Task: estimate the HSE06 hybrid DFT result for the (100) surface plane of AlIn4AsSb4 (Imm2, No. 44) (9.0 Å thick film).
Answer: CBM depth below vacuum 3.76 eV

Q: What does DFT (PBEsol) give for LaY2In3 (P4/mmm)?
A: The average DOS within approximately ±0.4 eV of the Fermi level is 0.620 states/eV per atom.

Task: estimate the r2SCAN meta-GGA result for NiCdF4 (Cmmm, No. 65).
Answer: maximum atom-resolved spin moment 1.760 μB

Q: What does HSE06 hybrid DFT give for the (101) surface plane of Zr2N (I41/amd, No. 141) (8.1 Å thick film)?
A: The computed bandgap energy is 0.00 eV.

Task: estimate the HLE16 result for the (010) surface plane of SnCdAsSb (Cc, No. 9) (13.4 Å thick film).
Answer: CBM depth below vacuum 5.23 eV

Task: estimate the HSE06 hybrid DFT result for VCr4Te8 (P-3m1, No. 164).
Answer: average DOS within approximately ±0.4 eV of the Fermi level 0.263 states/eV per atom, spin polarisation in the vicinity of the Fermi level 45.44 % and maximum atom-resolved spin moment 3.587 μB

Q: What does PBEsol+DMFT give for NbHfBa2O6 (Fm-3m, No. 225)?
A: The highest long-lived on-site d-electron moment in the paramagnetic (PM) phase is 0.362 μB, the largest instantaneous d-shell magnetic moment is 1.475 μB and the QP mass enhancement is 1.385.

Q: What does DFT-LDA give for the point defect Bi_As in Ge2As2Te5 (P-3m1, No. 164) (substitution level 1/8) (remark: doubtful: it includes the strain energy of another functional's geometry)?
A: The substitution energy E_sub is -0.21 eV.